Al2InScCu4S4Se4 in No. 5 by LDA (remark: doubtful: it includes the strain energy of another functional's geometry) => energy relative to the composition-weighted average of Cu2InAlS2Se2 and Cu2ScAlS2Se2 in their C2 forms 0.216 meV/atom